{"compound": "Ag23S8Br8Cl", "space_group": "Pm, #6", "method": "r2SCANh", "theoretical E_gap with SO coupling [eV]": 1.65, "density [g/cm3]": 6.41, "ΔE vs. competing phases [meV per atom]": 56}